Compound; Space group; Case; Method; Remark; Substitution energy E_sub [eV]
Sn2GeSi; P3m1; silicon-site gallium (next to 1 Ge and 3 Sn), site fraction 1/8; PET-MAD-S 1.6 (machine-learned potential); -; -0.26
RuIrO4; Cmmm; oxygen-site nitrogen (next to 2 Ir and 1 Ru), -1.5% (100) epitaxial strain ({110} in tetragonal indexing), dopant fraction 1/16; SevenNet-l3i5 (machine-learned potential); -; 2.50
1T-PtSe2; -; selenium-site phosphorus, site fraction 1/18; PBE+D3(BJ); -; 0.22
RuTe2; Pa-3; Bi substituting for Te, 1 in 16; DFT-r2SCAN; -; 1.38
Au4SnBi; R3; bismuth-site lead, site fraction 1/4; DFT-PBE; -; -0.06
Zn6S2Se3Te; Pm; P substituting for Se (site 3 of 3), 1 in 6; DFT-PBEsol; -; 1.57
Ga4AlP5; Cm; phosphorus-site arsenic (site 4 of 5), site fraction 1/15; DFT-PBEsol; -; 0.29
Pt2S3Te; P3m1; As substituting for S (site 2 of 3), 1 in 12; MS2; doubtful: it includes the strain energy of another functional's geometry; 0.07